Q: What does r2SCAN give for Ca2Fe7O11(001) (C2/m) (top layer O, then Fe, from the bulk band edges)?
A: The ionization energy is 5.0 eV.

Q: What does HSE06 give for BaZn3(BO3)2F2(10-10) (P-3) (top layer a half-occupied layer of BaZn, then O, from the bulk band edges)?
A: The ionization energy is 7.3 eV.

Task: estimate the HSE06 result for ordered Ge0.25Si0.75(100) (P-4m2) (top layer 2 Si, then GeSi, from the bulk band edges).
Answer: ionization energy 5.4 eV

Q: What does HSE06 give for calcium ferrite-type CaAl2O4(001) (Pnma) (top layer O, then CaO, from the bulk band edges)?
A: The ionization energy is 7.7 eV.

Task: estimate the r2SCAN+rVV10 result for the (1-11) surface of C3H9AsN6O4 (P-1) (ending in H over O, from the bulk band edges).
Answer: ionization energy 6.6 eV

Q: What does r2SCAN+rVV10 give for ordered Mg0.5Cd0.5SnP2(101) (I-4) (top layer a half-occupied layer of P, then Mg, from the bulk band edges)?
A: The ionization energy is 4.9 eV.

Task: estimate the HSE06 result for delafossite copper indium oxide(11-20) (top layer CuInO2, then CuInO2, from the bulk band edges).
Answer: ionization energy 5.0 eV

Task: estimate the HSE06 result for the (10-11) face of CsPb(CO3)F (cesium lead fluorocarbonate) (P-6m2) (top layer 2 O, then C, from the bulk band edges).
Answer: ionization energy 6.1 eV

Task: estimate the HSE06 result for LiMg2RuH7(0001) (P63/mmc) (top layer LiH, then 3 H, from the bulk band edges).
Answer: ionization energy 5.5 eV

Q: What does r2SCAN+U give for K2NaNiF6(110) (I4/mmm) (top layer NaNiF4, then F, from the bulk band edges)?
A: The ionization energy is 6.7 eV.

Task: estimate the r2SCAN result for BaCu(SeO3)2(100) (C2/c) (top layer O, then Se, from the bulk band edges).
Answer: ionization energy 5.9 eV

Q: What does r2SCAN+rVV10 give for SbAsTe3(100) (C2/m) (top layer Te, then AsTe, from the bulk band edges)?
A: The ionization energy is 4.7 eV.

Q: What does r2SCAN give for ordered Sc0.125Al0.875N(021) (Cm) (top layer ScAl3N4, then N, from the bulk band edges)?
A: The ionization energy is 5.3 eV.

Q: What does HSE06 give for Cu2MgSiSe2S2(001) (Fmm2) (top layer a half-occupied layer of Cu, then 2 Se, from the bulk band edges)?
A: The ionization energy is 5.5 eV.

Task: estimate the HSE06 result for the (001) face of KP (potassium monophosphide) (P212121) (top layer K, then P, from the bulk band edges) (remark: The ionisation energy lies outside the usual range, so it may be wrong).
Answer: ionization energy 1.8 eV

Task: estimate the HSE06 result for SrSiTeO6(11-20) (P312) (top layer O, then O and O, from the bulk band edges).
Answer: ionization energy 8.8 eV

Q: What does HSE06 give for the (010) face of BaUO4 (barium monouranate) (Pbcm) (top layer 2 O, then O, from the bulk band edges)?
A: The ionization energy is 6.4 eV.

Task: estimate the HSE06 result for Ba3Se4I2(11-1) (C2/c) (top layer I, then Se, from the bulk band edges).
Answer: ionization energy 5.1 eV

Task: estimate the HSE06 result for AgTa2F12(001) (P-1) (top layer F, then F and TaF, from the bulk band edges).
Answer: ionization energy 10.8 eV

Q: What does HSE06 give for ordered Mg0.5Cd0.5Te0.25Se0.75(30-1) (C2) (top layer Mg2Cd2TeSe3, then Mg2Cd2TeSe3, from the bulk band edges)?
A: The ionization energy is 6.4 eV.

Q: What does r2SCAN give for YCuZnAs2(10-12) (P3m1) (top layer As, then YCu, from the bulk band edges)?
A: The ionization energy is 3.9 eV.

Task: estimate the HSE06 result for the (110) surface of MgCrO4 (C2/m) (ending in half a plane of O over half a plane of O and Cr, from the bulk band edges).
Answer: ionization energy 9.4 eV

Q: What does r2SCAN give for the (10-2) surface of Na2CuF4 (P21/c) (ending in Na over F, from the bulk band edges)?
A: The ionization energy is 5.3 eV.

Task: estimate the HSE06 result for the (10-2) face of BaVO2(PO4) (P21/c) (top layer O, then O, from the bulk band edges).
Answer: ionization energy 8.0 eV

Q: What does r2SCAN give for the (001) surface of SrB2S4 (P21/c) (ending in Sr over BS, from the bulk band edges)?
A: The ionization energy is 5.5 eV.

Q: What does r2SCAN+rVV10 give for the (0001) surface of Ba3Al3P5 (R-3c) (ending in 3 Ba over 3 P, from the bulk band edges)?
A: The ionization energy is 3.6 eV.

Q: What does r2SCAN give for the (110) face of Sr2SnO4 (distrontium stannate) (P42/ncm) (top layer Sr2SnO4, then O, from the bulk band edges)?
A: The ionization energy is 5.0 eV.

Task: estimate the HSE06 result for the (11-20) face of Ca(OH)Cl (calcium chloride hydroxide) (P63mc) (top layer Ca(OH)Cl, then Ca(OH)Cl, from the bulk band edges).
Answer: ionization energy 7.5 eV

Q: What does HSE06 give for spinel magnesium gallium oxide(110) (top layer a half-occupied layer of Ga, then O, from the bulk band edges)?
A: The ionization energy is 7.7 eV.

Q: What does HSE06 give for La3AuSiS7(11-20) (P63) (top layer La, then S, La and 2 S, from the bulk band edges)?
A: The ionization energy is 4.6 eV.

Q: What does HSE06 give for the (110) surface of As2SeS2 (P21/c) (ending in half a plane of S over As, half a plane of S, As, S, As, half a plane of S and Se, from the bulk band edges)?
A: The ionization energy is 6.0 eV.

Task: estimate the HSE06 result for SrZn2F6(110) (C2/m) (top layer F, then F and Zn, from the bulk band edges).
Answer: ionization energy 9.2 eV